At the DFT-r2SCAN level, Cs₄Zn₃CrO₈ (P-4, tetragonal) shows a ρ of 4.98 g cm⁻³, an energy relative to competing phases of 118 meV atom⁻¹ and a cohesive energy (E_coh) of 3.78 eV atom⁻¹.
At the r2SCAN+U level, SrMn(CO₃)₂ (R-3, rhombohedral) shows a ρ of 3.59 g cm⁻³ and an energy relative to competing phases of 19 meV atom⁻¹.
According to DFT-r2SCAN, Cr₂InSi (P4/nmm, tetragonal) has a ρ of 6.19 g cm⁻³, an energy relative to competing phases of 229 meV atom⁻¹, a cohesive energy (E_coh) of 3.43 eV atom⁻¹ and a DOS at the Fermi level of 0.43 per eV per atom.
According to DFT-r2SCAN, CsMgFeH₇ (C2, monoclinic) has a ρ of 3.05 g cm⁻³, an energy relative to competing phases of 32 meV atom⁻¹ and a cohesive energy (E_coh) of 2.54 eV atom⁻¹.
At the DFT-r2SCAN level, FeCo2Pd2Pt (Amm2) shows a ρ of 11.97 g cm⁻³, an energy relative to competing phases of 64 meV atom⁻¹, a cohesive energy (E_coh) of 4.77 eV atom⁻¹ and a DOS at the Fermi level of 0.56 per eV per atom.
At the DFT-r2SCAN level, MnNiAs (P4/nmm, tetragonal) shows a ρ of 7.48 g cm⁻³, an energy relative to competing phases of 10 meV atom⁻¹, a cohesive energy (E_coh) of 3.99 eV atom⁻¹ and a DOS at the Fermi level of 0.51 per eV per atom.
At the DFT-r2SCAN level, Ba₂LaNb₅O₁₅ (P4/mbm, tetragonal) shows a ρ of 5.88 g cm⁻³, an energy relative to competing phases of 5 meV atom⁻¹, a cohesive energy (E_coh) of 6.76 eV atom⁻¹ and a DOS at the Fermi level of 0.15 per eV per atom.
According to DFT-r2SCAN, V₃GaC (Cmcm, orthorhombic) has a ρ of 6.49 g cm⁻³, an energy relative to competing phases of 15 meV atom⁻¹, a cohesive energy (E_coh) of 5.38 eV atom⁻¹ and a DOS at the Fermi level of 0.54 per eV per atom.
At the DFT-r2SCAN level, ScCrCAs (P6₃mc, hexagonal) shows a ρ of 5.52 g cm⁻³, an energy relative to competing phases of 250 meV atom⁻¹, a cohesive energy (E_coh) of 5.05 eV atom⁻¹ and a DOS at the Fermi level of 0.22 per eV per atom.
At the DFT-r2SCAN level, calcium iron arsenide (I4/mmm, tetragonal) shows a ρ of 5.39 g cm⁻³, an energy relative to competing phases of 7 meV atom⁻¹, a cohesive energy (E_coh) of 4.01 eV atom⁻¹ and a DOS at the Fermi level of 0.11 per eV per atom.
According to DFT-r2SCAN, BaAg₄O₃ (P-1, triclinic) has a ρ of 7.48 g cm⁻³, an energy relative to competing phases of 29 meV atom⁻¹, a cohesive energy (E_coh) of 3.60 eV atom⁻¹ and a DOS at the Fermi level of 0.13 per eV per atom.
According to r2SCAN+U, NiCrRhO₄ (Imma, orthorhombic) has a ρ of 6.24 g cm⁻³ and an energy relative to competing phases of 17 meV atom⁻¹.
At the r2SCAN+rVV10 level, LiScZrON₂ (Imm2, orthorhombic) shows a ρ of 4.62 g cm⁻³ and a cohesive energy (E_coh) of 6.34 eV atom⁻¹.
At the DFT-r2SCAN level, Ba₂Ge₂Bi (Fmmm, orthorhombic) shows a ρ of 5.83 g cm⁻³, an energy relative to competing phases of 96 meV atom⁻¹, a cohesive energy (E_coh) of 3.54 eV atom⁻¹ and a DOS at the Fermi level of 0.31 per eV per atom.
According to DFT-r2SCAN, Mg₂Nb₃W₅ (Cmcm, orthorhombic) has a ρ of 11.58 g cm⁻³, an energy relative to competing phases of 32 meV atom⁻¹, a cohesive energy (E_coh) of 6.27 eV atom⁻¹ and a DOS at the Fermi level of 0.43 per eV per atom.
According to DFT-r2SCAN, CaZr5C3 (P2/c) has a ρ of 5.25 g cm⁻³, an energy relative to competing phases of 59 meV atom⁻¹ and a DOS at the Fermi level of 0.45 per eV per atom.
At the r2SCAN+U+rVV10 level, NiPd₂F₆ (P2₁/c, monoclinic) shows a ρ of 5.61 g cm⁻³ and an energy relative to competing phases of 21 meV atom⁻¹.
At the r2SCAN+U level, TiRu2O6 (P42/mnm) (no spin) shows a ρ of 6.10 g cm⁻³ and a DOS at the Fermi level of 0.578 per eV per atom.
At the r2SCAN+U level, MnFeSc₂O₆ (R3m, rhombohedral) shows a ρ of 4.40 g cm⁻³ and an energy relative to competing phases of 59 meV atom⁻¹.
At the r2SCAN+rVV10 level, Zn₃Sb₂P₄ (P2₁/c, monoclinic) shows a ρ of 4.55 g cm⁻³, an energy relative to competing phases of 29 meV atom⁻¹ and a cohesive energy (E_coh) of 2.96 eV atom⁻¹.
According to rev-vdW-DF2, aluminium thiophosphate (P-42c, tetragonal) has a ρ of 2.15 g cm⁻³ and an energy relative to competing phases of -4 meV atom⁻¹.
According to DFT-r2SCAN, Ti₂Ni₉Si (R-3m, rhombohedral) has a ρ of 8.16 g cm⁻³, an energy relative to competing phases of 51 meV atom⁻¹, a cohesive energy (E_coh) of 5.06 eV atom⁻¹ and a DOS at the Fermi level of 0.29 per eV per atom.
According to r2SCAN+rVV10, YAl₃Se₆ (R-3m, rhombohedral) has a ρ of 4.50 g cm⁻³, an energy relative to competing phases of 202 meV atom⁻¹, a cohesive energy (E_coh) of 4.27 eV atom⁻¹ and a DOS at the Fermi level of 0.33 per eV per atom.
According to DFT-r2SCAN, GaTiN (P4/mmm, tetragonal) (no spin) has a ρ of 5.52 g cm⁻³, a cohesive energy (E_coh) of 5.23 eV atom⁻¹ and a DOS at the Fermi level of 0.269 per eV per atom.
At the r2SCAN+U+rVV10 level, V₂OCl₄ (Pnna, orthorhombic) shows a ρ of 2.98 g cm⁻³ and an energy relative to competing phases of 102 meV atom⁻¹.
According to DFT-r2SCAN, indium orthovanadate (C2/m, monoclinic) has a ρ of 5.10 g cm⁻³, an energy relative to competing phases of 135 meV atom⁻¹ and a cohesive energy (E_coh) of 5.20 eV atom⁻¹. Measurements on InVO4 (phase not stated) find a density of 4.61 g/cm³ (crystalline phase).
At the DFT-r2SCAN level, LiGeO2 (Pccn) shows a ρ of 3.71 g cm⁻³ and a cohesive energy (E_coh) of 4.67 eV atom⁻¹.
At the r2SCAN+rVV10 level, BeSi₂Sb₂ (I4₁/amd, tetragonal) shows a ρ of 4.40 g cm⁻³, an energy relative to competing phases of 46 meV atom⁻¹ and a cohesive energy (E_coh) of 3.78 eV atom⁻¹.
At the DFT-r2SCAN level, Fe₄Nb₁₈O₅₁ (C2/m, monoclinic) shows a ρ of 4.53 g cm⁻³, an energy relative to competing phases of 56 meV atom⁻¹ and a cohesive energy (E_coh) of 6.50 eV atom⁻¹.
According to r2SCAN+rVV10, BaBi3Te3IF4 (P3m1) has a ρ of 7.29 g cm⁻³, an energy relative to competing phases of 245 meV atom⁻¹ and a cohesive energy (E_coh) of 3.44 eV atom⁻¹.
According to optB86b-vdW, SbCl₄F (I4/m, tetragonal) has a ρ of 3.08 g cm⁻³ and an energy relative to competing phases of 13 meV atom⁻¹.
At the r2SCAN+rVV10 level, AgNbSiS₄ (P2₁/c, monoclinic) shows a ρ of 3.72 g cm⁻³, an energy relative to competing phases of 46 meV atom⁻¹, a cohesive energy (E_coh) of 4.69 eV atom⁻¹ and a DOS at the Fermi level of 0.26 per eV per atom.